Pb4S2SeTe [I-42m]
functional: AM05
remark: doubtful: it includes the strain energy of another functional's geometry
energy of formation: -0.26 eV per atom

PdZr6Si2 [P-62m]
functional: optB88-vdW
energy of formation: -0.58 eV per atom

CaNa2SiSe4 [I-42m]
functional: N12
energy of formation: -1.02 eV per atom

Al2PTaO8 [Cmmm]
functional: RPA@r²SCAN
energy of formation: -2.80 eV per atom

SnInTlHgI4 [Cm]
functional: r²SCAN
energy of formation: -0.63 eV per atom

AgSrSi3 [I4mm]
functional: GGA-PBEsol
energy of formation: -0.28 eV per atom

Ag3V2 [I4/mmm]
functional: r²SCAN
energy of formation: 0.41 eV per atom

CuMo2Ti2 [I4/mmm]
functional: GGA-PBEsol
energy of formation: -0.13 eV per atom

AgSr2As [Fm-3m]
functional: PBEsol+D3
energy of formation: -0.83 eV per atom

SrBaAg2Sb2 [P-4m2]
functional: LDA
energy of formation: -0.48 eV per atom

Sr6SeSTe4 [C2/m]
functional: PET-MAD-S 1.6 (machine-learned potential)
energy of formation: -2.18 eV per atom

Al2PtIr [Fm-3m]
functional: MACE-MPA-0 (machine-learned potential)
energy of formation: -0.88 eV per atom

AlBNAs [Pmm2]
functional: HSE06
energy of formation: -0.21 eV per atom

CuSbTe [C2/c]
functional: r²SCAN
energy of formation: -0.02 eV per atom

AlPdAgZr [F-43m]
functional: MS1
remark: doubtful: it includes the strain energy of another functional's geometry
energy of formation: -0.61 eV per atom

Zn3Mg2S5 [Imm2]
functional: HSE06
remark: doubtful: it includes the strain energy of another functional's geometry
energy of formation: -1.20 eV per atom

InY2Ag [P4/mmm]
functional: r²SCAN
energy of formation: -0.50 eV per atom

CuZr6P2 [P-62m]
functional: WC
remark: doubtful: it includes the strain energy of another functional's geometry
energy of formation: -0.78 eV per atom

ZnTiZr2 [P42/mmc]
functional: PET-MAD-S 1.6 (machine-learned potential)
energy of formation: -0.08 eV per atom

SnCdNa2Te4 [I-4]
functional: PET-MAD-S 1.6+D3(BJ) (machine-learned potential)
remark: doubtful: it relaxed to a cell whose proportions differ from the given one's by over 8%
energy of formation: -0.64 eV per atom

VTi2B6 [P6/mmm]
functional: r²SCAN
energy of formation: -1.00 eV per atom

CdZnIn4O8 [F-43m]
functional: r²SCAN
energy of formation: -1.71 eV per atom

CaBi2S4 [R-3m]
functional: SevenNet-l3i5+D3(BJ) (machine-learned potential)
energy of formation: -0.99 eV per atom

Pb2SBr2 [R-3m]
functional: LDA
energy of formation: -1.03 eV per atom

Au2PtY [I4/mmm]
functional: GGA-PBEsol
energy of formation: -0.79 eV per atom

Au2NiSc3 [P4/mmm]
functional: SCAN
remark: doubtful: it includes the strain energy of another functional's geometry
energy of formation: -0.89 eV per atom

BaYSb [P4/nmm]
functional: HSE06
remark: doubtful: it includes the strain energy of another functional's geometry
energy of formation: -0.94 eV per atom

InCuPd2 [P4/mmm]
functional: HSE06
remark: doubtful: it includes the strain energy of another functional's geometry
energy of formation: -0.57 eV per atom

InK4I3Br2 [C2/m]
functional: GGA-PBEsol
energy of formation: -1.49 eV per atom

Ti2GaN [R3m]
functional: HSE06
energy of formation: -1.28 eV per atom

Zn4AuZr [P6/mmm]
functional: GGA-PBEsol
energy of formation: -0.29 eV per atom

WMoPt2 [Cmmm]
functional: OFR2
energy of formation: -0.23 eV per atom